First-principles data

Task: estimate the r2SCAN+rVV10 result for the (20-1) In$_{3}$AsTe$_{3}$ surface (No. 8).
Answer: surface energy 0.49 J/m2

Task: estimate the HSEsol result for AuSi$_{2}$P$_{3}$ (No. 36).
Answer: volume 18.6 Å³/atom